Hf$_{0.5}$Zr$_{0.5}$O$_{2}$ in the tetragonal P42/nmc phase with 3.12% strontium and 3.12% tungsten substitution on the cation sublattice (stress-free, one quasi-random Hf15Zr15SrWO64 cell) was studied in HSE06 on r2SCAN+rVV10 geometries (remark: the same calculation in r2SCAN+rVV10 missed its lab check), where its relative energy with respect to the ferroelectric Pca2_1 phase equals 30.2 meV per formula unit.
adsorbed atomic Br on Al-terminated Al$_{3}$Ta(110) precovered with 9.3 × 10¹⁴ C atoms/cm² (1.4 nm² cell) was studied in rev-vdW-DF2 (remark: the surface itself rearranges; the layer has a lower arrangement that the search missed; the search may have missed a lower arrangement of the layer; may include a further rebuilding of the surface), where its d$_{min}$(Br–Al), adsorbate Br to surface Al equals 2.49 angstrom.
Within r2SCAN ΔSCF on HSE06 geometries, an O atom (bonded to 3 Hf at 2.00 to 2.22 Å; 2.8 Å from the defect's centre; 1.9 Å into the amorphous HfO2 from the interface) at an O vacancy (charge 0; 0.7 Å into the amorphous In3GaZn2O8 from the interface) in a stack of amorphous HfO2 on amorphous In3GaZn2O8 (remark: atoms' shifts narrowly missed their lab check; one small model of the interface) is found to have a ΔE$_{B}$(O 1s) relative to the same atom in the defect-free system of -0.02 eV.
Ni at an interstitial site (Ni$_\text{i}$) in rhombohedral BaTiO$_{3}$ (with the pure elements as reservoirs) was studied in rev-vdW-DF2 with HSE06 band edges (remark: a lower state may be missing; not checked against measurements), where its defect formation energy E^f for a mid-gap Fermi level equals 2.08 eV and its ground-state defect charge for E$_{F}$ − E$_{V}$ = E$_{g}$/2 equals 2 e.
Within rev-vdW-DF2, the surface reaction HCl(a) → Cl(a) + H(a) over Si-terminated TaSi$_{2}$(10-12) precovered by Si at 5.9 per nm² (1.53 nm² cell) (remark: the search may have missed a lower arrangement of the layer) is found to have a chlorine-hydrogen distance in the activated complex (bond being broken) of 1.45 angstrom, a modulus of the imaginary harmonic frequency of the transition structure on a rigid slab of 140 cm⁻¹, a net adsorbate charge at the transition state from Bader analysis of -0.20 e and a zero-point vibrational energy correction to the forward reaction barrier of -0.05 eV.
The band of the antisymmetric N-H stretch of NH2 bonded to Hf (the lower in wavenumber of 2 such; one mode per cell) at the reacting site after the step N-HfCl2(NH2)* + NH3 → N-HfCl(NH2)2* + HCl (earlier: HfCl4 binds at N-H and loses Cl as HCl, then NH3 replaces the grafted group's Cl with NH2, releasing HCl) on β-Si3N4(0001) with 6.0 NH2 and 6.0 NH per nm² (1.5 nm² cell) was studied in r2SCAN+rVV10 (remark: the product may have lower forms), where its mean bond length ⟨r⟩ of the stretching bonds equals 1.019 angstrom and its interatomic force constant along the bond axis, from the Cartesian Hessian equals 39.7 eV/Å².
Random substitution of niobium by aluminum in Nb$_{3}$Al (space group No. 223) (6.2 per 100 lattice sites, or 8% of the Nb sites, atoms at rest, averaged over directions) was studied in r2SCAN + Kubo-Greenwood on PBEsol geometries, where its electrical resistivity in the T → 0 limit equals 76.4 uOhm cm and its residual electrical resistivity normalized by defect concentration equals 12 μΩ cm per % of sites.
An O atom (bonded to 1 In, 1 Ga and 2 Zn; to 1 In, 1 Ga and 1 Zn without the defect; 3.07 Å from the defect) at interstitial H (charge -1; as a hydroxyl; nearest metals Zn at 2.4 Å, In at 2.6 Å, In at 2.7 Å, In at 3.0 Å and In at 3.3 Å) in amorphous phase of In-Ga-Zn-O with 4:1:1 cation stoichiometry was studied in r²SCAN (remark: not checked against measurements; a learned potential made the glass; metals trap two of the electrons, and in HSE06 such forms are almost never as stable as charge +1; includes a lasting rearrangement of the glass; without the cell's charged background, about 0.2 eV higher per unit of positive charge; with the core hole its sign may differ), where its initial-state chemical shift of the O 1s binding energy from its mean in the defect-free film equals 0.42 eV and its ΔE$_{B}$(O 1s, initial state) with respect to the same site in the defect-free cell equals 0.39 eV.
Within r2SCAN ΔSCF on r2SCAN+rVV10 geometries, an Al atom (bonded to O and 2 C, and to F of the surface) of intact adsorbed AlMe2(OiPr) on amorphous Al$_{2}$O$_{3}$ with 7.2 F atoms/nm² (coverage 0.90 per nm²) (remark: not checked against measurements; one small patch, and a learned potential made the glass; the surface is metastable, as it has a lower form; a bond of the surface opens) is found to have an Al 2p3/2 core-electron binding energy shift (ΔCEBE) from Al attached to O and 2 C in gaseous (CH3)2AlOCH(CH3)2 of 0.42 eV, an initial-state part of the Al 2p3/2 shift (relative to Al bonded to O and 2 C in gaseous AlMe2(OiPr)) of 1.12 eV and a final-state (screening) contribution to the Al 2p3/2 core-level binding-energy shift relative to Al bonded to O and 2 C in gaseous AlMe2(OiPr) of -0.70 eV.
The reaction O-InMe2* + H2Se → O-InMe(SeH)* + CH4 (co-reactant's ligand exchange; following O-H* + InMe3 → O-InMe2* + CH4; the grafted In is bonded to one O and one OH of the surface) on α-cristobalite SiO2(101) with 4.9 single silanols per nm² (1.63 nm² cell) was studied in transition-state theory on HSE06-D3(BJ)//r2SCAN+rVV10 (remark: r2SCAN+rVV10 missed its lab check on barriers), where its common logarithm of the reaction rate in s⁻¹ per open site under 1 Torr of reactant gas at 100 °C equals -1.3, its common logarithm of the reaction rate in s⁻¹ per open site under 1 Torr of reactant gas at 200 °C equals -0.6, its common logarithm of the reaction rate in s⁻¹ per open site under 1 Torr of reactant gas at 300 °C equals -0.2, its common logarithm of the reaction rate in s⁻¹ per open site under 1 Torr of reactant gas at 400 °C equals 0.2, its log10 surface reaction rate constant (s⁻¹, from the adsorbed state, 100 °C) equals 2.0 and its log10 surface reaction rate constant (s⁻¹, from the adsorbed state, 200 °C) equals 3.9.
the reaction Al(CH3CH(CH2)CH3)3* → Al(CH3CH(CH2)CH3)2* + CH3CH(CH2)CH3* on Al-terminated RuAl(100) precovered with 1.2 dmbd per nm² (1.61 nm² cell, dmbd: 2,3-dimethylbutadiene) was studied in RPBE//rev-vdW-DF2 (remark: the reactant is unbound in this method, so this means little), where its activation energy from the adsorbed reactant equals 1.80 eV.
The band of the bend of CH bonded to two C and O (the higher in wavenumber of 2 such; one mode per cell) at the reacting site after the step AlMe2(OiPr) → AlMe(OiPr)* + Me* on bare Mo(110) (1.1 nm² cell) was studied in r2SCAN+rVV10 (remark: such values missed their lab check in r2SCAN+rVV10; the product may have lower forms), where its wave number (harmonic) equals 1346 cm⁻¹.
Within r²SCAN, indium vacancy near the Al$_{2}$O$_{3}$/In$_{0.5}$Ga$_{0.5}$As(110) interface (2.6 Å into the In0.5Ga0.5As from interface 2, the lower (110) face of In0.5Ga0.5As against Al2O3, at a site bonded to 4 As, Fermi level at the VBM of In0.5Ga0.5As, against tetragonal In) (remark: one site in one model; includes a wider rearrangement of the stack; the carrier is trapped on other atoms nearby; the defect moves or rebonds away from this site; not converged with the cell's size; an unsure charge correction; not checked against measurements) is found to have a defect formation energy in charge state -2 of 1.94 eV.
Within r2SCAN+rVV10, rock salt AlN with P on 8.33% of the anion sites (stress-free, Al48P4N44 cell) is found to have a mean Al charge state from Bader partitioning, positive for electron loss of 2.52 e, a mean N charge state from Bader partitioning, positive for electron loss of -2.53 e and a mean P charge state from Bader partitioning, positive for electron loss of -2.44 e.
the reaction Mo(Cp)* + H* → Mo* + CpH* on Mo/N-terminated β-Mo2N(001) was studied in optB88-vdW//rev-vdW-DF2 (remark: the same calculation in rev-vdW-DF2 missed its lab check; a lower minimum lies just before the saddle; only an estimate, as no saddle converged), where its E$_{TS}$ − E$_{IS}$, with the reactants adsorbed separately as the initial state equals 1.68 eV.
Ru on Ge's site in Ge4Se3S (space group P-1) (an ordered alloy, on the 2i site with 1 S + 2 Se neighbours at a mean 2.53 Å) was studied in r2SCAN+rVV10 (remark: the spin is unsure), where its unpaired electron count at charge 0 equals 0.0, its unpaired electron count at charge -1 equals 1 and its Ru local moment for q = -1 (PAW sphere) equals 0.40 μ_B.